Crystal & Space group & Theory & Remark & Enthalpy of mixing ΔH_mix from the P4/mmm end members NbIr₃Al₂ and NbIr₃Si₂ [meV atom⁻¹] \\
\hline
Nb2Ir6Al3Si & I4mm & GAM & doubtful & -29.78 \\